{"compound": "rhombohedral TiBaO₃", "system": "Rb-for-Ba substitution, under -1% of biaxial strain in the (0001) plane, 1 in 7", "method": "optB88-vdW", "remark": "doubtful: it includes the strain energy of another functional's geometry", "substitutional energy [eV]": 4.66}